Calculated properties

RbNa2AsS4 [I-42m] by HSE06 hybrid DFT => calculated energy band gap 3.21 eV
tetragonal Cs2PdHg2H4 [No. 139] by r2SCAN meta-GGA => volume per atom 24.3 Å³ per atom